[PET-OMat-S (machine-learned potential)] AuBiSn₂ in R3̄m: minimum optical phonon frequency ω_min at the Γ point (imaginary modes negative) = 55.18 cm^-1
[PBEsol+DMFT] Ag₂S₆TeV₃ in P6̄2m: largest persistent d-electron local moment in the paramagnet = 0.297 Bohr magnetons, max. instantaneous d moment = 1.828 Bohr magnetons
[DD-r2SCANH] F₆GaIn in P3̄1c, neutral In on the Ga site, 48-atom host supercell: computed largest gap near E_F = 10.31 eV, computed HOMO-LUMO energy gap ΔE_HL = 10.31 eV
[HSE06+D3(BJ)] Hf4TaNbSe6Te6 in P1 (remark: doubtful: it includes the strain energy of another functional's geometry): excess enthalpy over a mechanical mixture of Cm Hf₂TaSe₃Te₃ and Cm Hf₂NbSe₃Te₃ = -0.740 meV atom⁻¹
[r2SCAN+D3(BJ)] Hf₃Se₈Ti in P2/m, As dopant on a Se site (site 3 of 4), As doping level: 6.25%: lattice parameter along the a axis = 8.847 Å, lattice parameter b = 3.694 Å, lattice parameter c = 8.823 Å, average distance from the dopant site to its 3 nearest neighbors = 2.639 Å, volume change per atom = -1.784 %
[SCAN+rVV10] Se₄TeV, 2D slab: electron affinity (EA) = 5.0 eV
[DFT-HSE06] Sn2NiF6 in P-3, (10-10) surface, 20.3 Å film: E_vac − E_VBM = 7.1 eV
[vdW-DF2] Ba₄CuPdZn₂ in P6̄m2, Au dopant on a Pd site, substitution level 1/4: near-Fermi-level density of states (DOS, window half-width ≈ 0.4 eV) = 0.915 states/eV per atom
[r2SCAN+D3(BJ)+SOC] Al₂AuZr in P4/mmm, neutral vacant Au site, 32-atom host supercell: near-Fermi-level density of states (DOS, window half-width ≈ 0.4 eV) = 0.418 states/eV per atom
[DFT (LDA)] FrK₂NbO₄(100) in I4̄2m, 16.2 Å thin film: electron affinity (EA) = 2.7 eV
[DFT-PBEsol] CoAg in P-3m1, Au substituting for Ag (site 3 of 3), 16.7% Au: near-Fermi-level density of states (DOS, window half-width ≈ 0.4 eV) = 0.837 states/eV per atom, near-E_F spin polarization = -58.75 %, net spin magnetization integrated over the cell = 9.578 Bohr magnetons, largest local spin magnetic moment μ_spin = 1.709 Bohr magnetons
[DFT-HSE06] MoPd₄(101̄1) in R3̄m, 7.1 Å thin film (remark: doubtful): near-Fermi-level density of states (DOS, window half-width ≈ 0.2 eV) = 0.928 states/eV per atom
[DFT-HSE06] Ga₂In₃PSb₄ in R3m, Ge dopant on a Sb site (site 2 of 4), substitution level 1/16: near-Fermi-level density of states (DOS, window half-width ≈ 0.4 eV) = 0.116 states/eV per atom
[DFT-PBEsol] BiLa₄P₂Te in P2/m: V/N = 30 Å³ per atom
[r2SCAN+D4] Mg₃Se₄Te₂Zn₃ in P3m1, As dopant on a Te site (site 1 of 2), substitution level 1/6 (remark: doubtful: the moment doesn't fit the electron count, so bands are partly filled on this k-mesh): net spin magnetization integrated over the cell = 0.555 Bohr magnetons, largest local spin magnetic moment μ_spin = 0.079 Bohr magnetons
[GAM] spinel manganese dioxide, neutral vacant Mn site, 24-atom supercell, O-rich conditions (remark: not the ground state; doubtful: it includes the strain energy of another functional's geometry): formation energy = 3.7 eV
[PET-OMAD-S (machine-learned potential)] Ag₂Pd₃Y₃ in P6₃/mcm: V/N = 20 Å³ per atom
[DFT-HSE06] C₃Ti₃V in Cmcm: near-Fermi-level density of states (DOS, window half-width ≈ 0.4 eV) = 0.328 states/eV per atom
[DFT-r2SCAN] Hf₄In₅Mg(101) in P4/mmm, 12.2 Å thin film: near-Fermi-level density of states (DOS, window half-width ≈ 0.2 eV) = 0.681 states/eV per atom
[DFT-r2SCAN] CdSb₂Si, slab model of the (110) surface, around 9 Å in thickness, indices relative to the ordered structure's axes, outermost Sb exchanged for Bi: E_vac − E_VBM = 4.6 eV
[DFT-PBEsol] S₄VZr in Pc: near-Fermi-level density of states (DOS, window half-width ≈ 0.4 eV) = 0.314 states/eV per atom, near-E_F spin polarization = 78.98 %, largest local spin magnetic moment μ_spin = 1.020 Bohr magnetons
[DFT-PBEsol] Ge₂HfTa₂(101) in P4/mbm, 12.5 Å thin film: computed band-gap energy = 0.0 eV
[DFT-PBEsol] NbCrCo in Amm2: near-Fermi-level density of states (DOS, window half-width ≈ 0.4 eV) = 1.192 states/eV per atom
[DFT-PBEsol] CdMgTe₃Zn, slab model of the (010) surface, around 9 Å in thickness, indices relative to the ordered structure's axes, outermost Te exchanged for S: mean nearest-neighbor separation = 2.451 Å, z_max − z_min of the atomic positions = 6.187 Å, distance from a substituent to the closest unsubstituted atom of the slab = 2.282 Å
[mBEEF] Mo₃NbW₂(100) in Cmmm, 9.0 Å thin film: near-Fermi-level density of states (DOS, window half-width ≈ 0.2 eV) = 0.735 states/eV per atom
[DFT-PBEsol] MgNiP in P6₃/mmc, Te dopant on a P site, substitution level 1/8: near-Fermi-level density of states (DOS, window half-width ≈ 0.4 eV) = 0.448 states/eV per atom
[DFT-r2SCAN] Co₃CuO in Pm3̄m: V/N = 11 Å³ per atom
[DFT-HSE06] Al₃As₅Ga₂(010) in Cm, 4.0 Å thin film: mean nearest-neighbor separation = 2.391 Å, film thickness measured between the outermost atomic centers = 2.474 Å, smallest interatomic separation = 2.390 Å
[DFT-PBEsol] YMnPdSi2 in I-4m2, (100) surface, 8.0 Å film (remark: doubtful): surface energy γ = 2.0 J/m2
[DFT-PBEsol] Hf₅N₈Sc₃ in R3̄m, neutral vacant Hf site (site 2 of 3), 32-atom cell, μ_i = μ_i(pure element): formation energy = 3.6 eV
[HSE06+D3(BJ)] Hf₂S₆V in R3̄, 2D slab, 1 ML: largest local spin magnetic moment μ_spin = 1.045 Bohr magnetons
[rVV10] RhSbS3 in P21/m: bulk elastic modulus = 43 GPa